Computed values

compound & space group & system & functional & remark & result \\
\hline
W(110) with 0.9 Br/nm² on the terrace & - & etch step *WBr4 + *Br → WBr5(g) (the W is an adatom, and takes Br from the terrace), 1.13 nm² cell & RPBE//r²SCAN+rVV10 & not checked against measurements; the open-shell product is less sure & energy change of reaction through to fully separated products 4.82 eV \\
a-InGaZnO (In:Ga:Zn = 10:1:1) & - & O atom (bonded to 2 In and 1 Ga; 3.06 Å from the defect) at an O vacancy holding two H (charge 0; as two H on metals; the missing O was bonded to 3 In and 1 Ga; nearest metals Ga at 1.8 Å, In at 2.3 Å, In at 2.4 Å, In at 2.5 Å and In at 3.6 Å) & LAK on r²SCAN geometries & such values missed their lab check; a learned potential made the glass; includes a lasting rearrangement of the glass & electric quadrupole coupling constant C_Q of the O-17 nucleus 4.15 MHz \\
HCHO(ads) on CH₂CHCH₂-precovered Ir(111) with a CH₂CHCH₂ areal density of 2.9 × 10^14 cm⁻² & - & 1.03 nm² cell & optB88-vdW//rev-vdW-DF2 & the same calculation in rev-vdW-DF2 missed its lab check on clean surfaces & surface binding energy of the adsorbate, Eb (negative if bound) -0.98 eV \\
monoclinic zirconium oxide & - & carbon substitutional on oxygen, on the O site with 3 Zr neighbours at a mean 2.09 Å, net spin 1 μB at charge +1 and 0 μB at charge 0, in a metastable form at charge 0 & HSE06 & one charge is never the lowest (negative U) & (+/0) defect level above the top of the valence band 3.49 eV; (+/0) defect level below the bottom of the conduction band 1.80 eV \\
aqueous cleavage of the Hf-O bond of Hf(OH)3-OY(OH)2(H2O) (a cluster model of doped or mixed HfO2) by water & - & 3 further explicit waters, in pure water, hydrolysis & ωB97M-V/SMD//B3LYP-D4 & this method missed its lab check; the metal has fewer neighbors than in many solids, so may react far more easily than its film; the metal may hold too few waters; ωB97M-V's barriers on metals are below measured ones; forms with a further bridge, which can be much lower, were left out & in vacuo electronic energy contribution to the free energy of activation at 25 °C 90.2 kJ/mol; continuum solvation contribution to ΔG‡ at 25 °C -43.5 kJ/mol; zero-point component ΔE_ZPE of the Gibbs activation energy at 25 °C -3.0 kJ/mol; thermal enthalpy contribution to ΔG‡ at 25 °C 1.8 kJ/mol; activation entropy term −TΔS‡ at 25 °C -3.4 kJ/mol \\
AlN(101̄0), outermost Al atoms each bonded to one NH₂, outermost N atoms each bonded to one H & - & reaction N-H* + SiCl4 → N-SiCl3* + HCl (first ligand exchange), 0.93 nm² cell & ωB97M-V//r²SCAN+rVV10 & not checked against measurements & adsorption energy before reaction (negative if bound) -1.08 eV; E_rxn (separated products vs. separated reactants) -0.25 eV; reaction energy from separated reactants to adsorbed products, before desorption -0.68 eV; E_des (product) 0.43 eV \\
gaseous Nb(OH)3 & - & name: trihydroxoniobium & binary-encounter-Bethe (BEB) theory on G0W0 levels//ωB97X-D3(BJ) & not checked against measurements; a ground state's spin is unsure & total electron-impact ionization cross section at 8 eV 0.778 Å²; total electron-impact ionization cross section at 10 eV 1.51 Å²; total electron-impact ionization cross section at 12 eV 2.09 Å²; total electron-impact ionization cross section at 15 eV 3.59 Å²; total electron-impact ionization cross section at 20 eV 5.96 Å²; total electron-impact ionization cross section at 30 eV 9.12 Å² \\
HfZrO4 & Pc & Ga on Hf's site next to Si on Hf's site, polar orthorhombic phase, Hf and Zr in alternate (001) planes, charge 0, spin 1/2, about C1 symmetry, nucleus: Zr with 7 O at 2.04 to 2.33 Å, 3.45 Å from the atom with the most spin & PBEsol on HSE06 geometries & a lower, rearranged state exists; the isotropic part lacks core polarization & ⁹¹Zr dipolar hyperfine term T (A∥ = a_iso + 2T) 0.20 MHz \\
vapor-phase conversion of ZrCl₄ to Zr(CH₃CH(CH₃)O)Cl₃ by protonolysis with CH₃CH(CH₃)OH (byproduct HCl) & - & - & PW6B95-D3(BJ)//ωB97X-D3(BJ) & the same calculation in ωB97M-V missed its lab check on transition metals' reaction enthalpies & molar reaction enthalpy ΔrH at T = 298 K -10.8 kJ/mol \\
bare (101̄0) surface of GaN & - & ordered monolayer of the thiol C12H10S (R-SH → RS* + H*, R = biphenyl-4-yl, H* on a surface anion), 2.43 molecules per nm², 2 per cell & r²SCAN+rVV10 on rev-vdW-DF2 geometries & not checked against measurements & monolayer formation energy per molecule from the uncoated substrate and the vapor (negative values favorable) -3.74 eV \\
a-InGaZnO (In:Ga:Zn = 1:1:2) & - & O atom (bonded to 1 In, 1 Ga and 1 Zn; 3.81 Å from the defect) at interstitial H (charge -1; as a hydroxyl; nearest metals Zn at 2.4 Å, Zn at 2.5 Å, Zn at 2.5 Å, Ga at 2.5 Å and Zn at 2.9 Å) & r²SCAN & not checked against measurements; a learned potential made the glass; it may ionize in a larger cell; metals trap two of the electrons, and in HSE06 such forms are almost never as stable as charge +1; without the cell's charged background, about 0.2 eV higher per unit of positive charge; with the core hole its sign may differ & initial-state O 1s core-level shift (CLS) from the mean O binding energy in the defect-free film -0.16 eV; initial-state O 1s core-level shift (CLS) from the same atom's binding energy in the pristine structure 0.01 eV \\
a-InGaZnO (In:Ga:Zn = 2:3:1) & - & In atom (with a share of the trapped electrons; neighbours O at 2.13, 2.20, 2.37 and 2.42 Å; nearest metal Zn at 2.82 Å; 5.24 Å from the defect) at interstitial H (charge -1; as a hydroxyl; nearest metals Ga at 2.5 Å, In at 2.7 Å, In at 2.8 Å, In at 3.0 Å and Ga at 3.0 Å) & r²SCAN & such values missed their lab check, which had only other elements; a learned potential made the glass; it may ionize in a larger cell; metals trap two of the electrons, and in HSE06 such forms are almost never as stable as charge +1 & ¹¹⁵In C_Q -264 MHz; electric-field-gradient (EFG) asymmetry η 0.36 \\